Simulation summary

tetragonal Nb4AlSb2 (space group I4/mcm) | DFT-r2SCAN | enthalpy of formation -0.40 eV per atom
Pb5O8 (space group R-3m) | DFT-HSE06 | enthalpy of formation -0.83 eV per atom
hexagonal KGa2W6N9 (space group P-6) | DFT-r2SCAN | enthalpy of formation -0.44 eV per atom
cubic ordered IrGa0.5Al0.5 (space group Fm-3m) | DFT-r2SCAN | enthalpy of formation -0.72 eV per atom
cubic Sn12Ge4Si (space group Fd-3m) | DFT-r2SCAN | enthalpy of formation 0.08 eV per atom
orthorhombic Ca8Cr7NbO32 (space group I222) | r2SCAN+U | enthalpy of formation -2.48 eV per atom
monoclinic Ga2AlTe3 (space group C2/m) | r2SCAN+rVV10 | enthalpy of formation -0.43 eV per atom
orthorhombic Pr2SiO4Te | DFT-r2SCAN | enthalpy of formation -3.15 eV per atom
cubic Mg2NiRh (space group Fm-3m) | DFT-r2SCAN | enthalpy of formation -0.32 eV per atom
tetragonal Ni2Mn2Th5N9 (space group I4/mmm) | r2SCAN+rVV10 | enthalpy of formation -1.27 eV per atom
monoclinic Ba6Ti4O13(O2) (space group Pm) | r2SCAN+rVV10 | enthalpy of formation -3.26 eV per atom
Pb8Tb18MgI18 (space group P-3m1) | r2SCAN+rVV10 | enthalpy of formation -1.19 eV per atom
Ce2Mo3O12 (space group P-421m) | DFT-r2SCAN | enthalpy of formation -2.69 eV per atom
monoclinic In7As5Te3 (space group Cc) | r2SCAN+rVV10 | enthalpy of formation -0.38 eV per atom
AlN (space group P6cc) | DFT-r2SCAN | enthalpy of formation -1.41 eV per atom [measured: AlN (P63mc): formation enthalpy = -76.5 kcal/mol (298 K)]
AgZnInSe3 (space group Cm) | r2SCAN+rVV10 | enthalpy of formation -0.59 eV per atom
rhombohedral Ni2AlTaO6 (space group R3) | r2SCAN+U | enthalpy of formation -2.44 eV per atom
monoclinic CuNbF8 (space group P2/c) | r2SCAN+rVV10 | enthalpy of formation -2.67 eV per atom
trigonal GaGeSi4Se (space group P-3m1) | r2SCAN+rVV10 | enthalpy of formation -0.19 eV per atom
monoclinic VSbO5 (space group P21/c) | r2SCAN+rVV10 | enthalpy of formation -1.98 eV per atom
rhombohedral HfTa2B2C2 (space group R-3m) | DFT-r2SCAN | enthalpy of formation -0.85 eV per atom
tetragonal Y3SiTe2 (space group I4/mmm) | r2SCAN+rVV10 | enthalpy of formation -1.40 eV per atom
stannite Cu2HgGeS4 (space group I-42m) | DFT-r2SCAN | enthalpy of formation -0.38 eV per atom
orthorhombic YBeAlO4 (space group Pnma) | DFT-r2SCAN | enthalpy of formation -3.40 eV per atom
triclinic LiHg2Cd8MoS12 (space group P1) | r2SCAN+rVV10 | enthalpy of formation -0.64 eV per atom
orthorhombic NbMoO4 (space group Pbcn) | DFT-r2SCAN | enthalpy of formation -2.47 eV per atom
cubic ScRh2Ga (space group Fm-3m) | DFT-r2SCAN | enthalpy of formation -1.04 eV per atom
trigonal Cu19Sn20I (space group P-3m1) | r2SCAN+rVV10 | enthalpy of formation -0.01 eV per atom
rhombohedral Pd8InB (space group R-3) | DFT-r2SCAN | enthalpy of formation -0.33 eV per atom
orthorhombic RbTaN2 (space group Pna21) | DFT-r2SCAN | enthalpy of formation -1.11 eV per atom
trigonal Na2PdC2 (space group P-3m1) | r2SCAN+rVV10 | enthalpy of formation 0.00 eV per atom
cubic PdIn2 (space group Pm-3m) | DFT-r2SCAN | enthalpy of formation -0.43 eV per atom